Calculated properties

1. rhombohedral germanium telluride (11-20) contacted by Sr2Nb5O9 (001): r2SCAN+rVV10 with HSE06 band edges (remark: this method failed a lab check: a barrier's change between two metals on one substrate) electron barrier 0.0492 eV
2. potassium peroxide (110)/silver oxide (110) heterointerface: r2SCAN+rVV10 with HSE06 band edges valence offset (film less substrate) 0.0694 eV, conduction offset (film less substrate) 3.28 eV
3. zinc (0001)–Sr-terminated strontium zirconate (101) interface: r2SCAN+rVV10 spacing 2.65 Å
4. In0.4375Al0.25Ga0.3125P/In0.4375Ga0.5625As interface on GaAs(001): HSE06+SOC electron barrier from the first layer into the second -0.616 eV, hole barrier from the first layer into the second -0.769 eV, calculated first layer's gap 2.17 eV, calculated second layer's gap 0.784 eV
5. yttrium fluorosulfide (10-10)/rhombohedral barium titanate (11-20) heterointerface: r2SCAN+rVV10 with HSE06 band edges valence offset (film less substrate) 1.63 eV, conduction offset (film less substrate) 1.50 eV
6. AuIr gate on silica: r2SCAN meta-GGA (remark: a learned potential made the glass) effective work function 4.69 eV, work function of the parted electrode 5.02 eV, unrelaxed work of separation 0.094 J/m²
7. osmium diphosphide (101)/hexagonal copper aluminum oxide (10-10): r2SCAN+rVV10 work of separation 0.930 J/m², shortest distance across 1.70 Å, interface dipole 0.969 eV
8. In0.125Ga0.875As/AlAs0.3125P0.6875 interface on GaAs(001): HSE06+SOC electron barrier from the first layer into the second -0.0509 eV, hole barrier from the first layer into the second 0.842 eV, calculated first layer's gap 1.09 eV, calculated second layer's gap 1.88 eV
9. magnesium (0001)–diniobium carbide (01−12) interface: r2SCAN+rVV10 work of separation 2.46 J/m², work of adhesion (at most twice the metal's surface energy) 1.33 J/m², contact angle 0 degrees, spacing 1.83 Å
10. lanthanum bromide (10-10)/tetragonal barium titanate (210): r2SCAN+rVV10 work of separation 0.932 J/m², shortest distance across 2.25 Å, interface dipole 3.31 eV
11. GaPO4 (C2221): r2SCAN meta-GGA magnetic moment 0.00 μB per atom
12. Zn0.875Cd0.125Se/Zn0.75Mg0.25S0.5Se0.5 interface on Zn0.875Cd0.125Se(001): HSE06+SOC electron barrier from the first layer into the second 0.269 eV, hole barrier from the first layer into the second 0.421 eV, calculated first layer's gap 2.14 eV, calculated second layer's gap 2.83 eV
13. protactinium nitride (100)/zirconium (10-10): r2SCAN+rVV10 work of separation 3.16 J/m², shortest distance across 2.26 Å, contact potential -1.17 eV
14. cubic zirconia (110)/Sr3GeO (100) heterointerface: r2SCAN+rVV10 with HSE06 band edges valence offset (film less substrate) -4.53 eV, conduction offset (film less substrate) -0.195 eV
15. 1L-Mo0.75W0.25S2/1L-hafnium diselenide: r2SCAN+rVV10 binding energy 15.6 meV/Å², spacing 3.43 Å, interface dipole 0.00517 eV
16. SrZn2As2 (10-11)/Ba4Sb2O (101): r2SCAN+rVV10 work of separation 0.750 J/m², shortest distance across 1.97 Å, interface dipole 1.78 eV
17. iridium oxide (100)/KPrS2 (10-14): r2SCAN+rVV10 (remark: this method failed a lab check: work of separation) work of separation 1.40 J/m²
18. Ta(110) on Ga-ended Ti2GaC(0001) (211 MAX structure): r2SCAN+rVV10 work of separation 4.28 J/m², work of adhesion (at most twice the metal's surface energy) 4.28 J/m², contact angle 60.2 degrees, spacing 2.22 Å
19. calcium/zinc selenide (001) metal-semiconductor junction: r2SCAN with HSE06 band edges (remark: this method failed a lab check: a barrier's change between two contacts on one III–V crystal; this method failed a lab check: a barrier's change between two nitrides or other such compounds on Si or Ge) electron barrier -0.234 eV, hole barrier 2.53 eV
20. monolayer PdS2 on Cu(111): r2SCAN+rVV10 (remark: the sheet didn't stay whole) unrelaxed work of separation 1.67 J/m², spacing 2.06 Å, work function of the contact 4.94 eV, change of vacuum level on adding the sheet 0.217 eV
21. Im-3m Na(110) on P63/mmc Ti3AlC2(0001): r2SCAN+rVV10 work of separation 1.35 J/m², shortest distance across 3.13 Å, contact potential -1.94 eV
22. Ama2 Sr2SnS4(100) on F-43m TiNiSn(110): r2SCAN+rVV10 work of separation 1.79 J/m², shortest distance across 2.17 Å, interface dipole -1.42 eV
23. monoclinic alumina (100)/YCuO2 (11-20): r2SCAN+rVV10 work of separation 1.10 J/m², shortest distance across 1.91 Å, interface dipole 0.966 eV
24. Pm-3m Na3OCl(100) on F-43m InP(110): r2SCAN+rVV10 work of separation 1.09 J/m², shortest distance across 2.07 Å, interface dipole -1.50 eV
25. BaZnAsF (P4/nmm): r2SCAN meta-GGA formation energy -2.12 eV per atom
26. arsenic trisulfide (010)/gallium selenide (0001) (P63/mmc): r2SCAN+rVV10 work of separation 0.221 J/m², shortest distance across 3.36 Å, interface dipole 0.0774 eV
27. tin (110)/Nb2AlC (0001): r2SCAN+rVV10 work of separation 3.30 J/m², shortest distance across 2.86 Å, contact potential -0.320 eV
28. trinickel phosphide (101)/calcium metaantimonate (11-20): r2SCAN+rVV10 (remark: this method failed a lab check: work of separation) work of separation 1.87 J/m²
29. titanium dioxide (110) (P42/mnm)/ε-GaSe (0001): r2SCAN+rVV10 work of separation 0.276 J/m², shortest distance across 3.02 Å, interface dipole 0.359 eV
30. hafnium disulfide (0001)/silver aluminum sulfide (110): r2SCAN+rVV10 work of separation 0.205 J/m², shortest distance across 3.33 Å, interface dipole -0.0145 eV
31. NZP-type KHf2P3O12, start: HSE06: G₀W₀@HSE06 least direct gap by G0W0 from HSE06 8.96 eV, excess of the least direct gap over the band gap by G0W0 from HSE06 0.01 eV
32. strontium titanate (110)/lead telluride (110) heterointerface, coincidence cell 2: r2SCAN+rVV10 with HSE06 band edges valence offset (film less substrate) -2.71 eV, conduction offset (film less substrate) 0.237 eV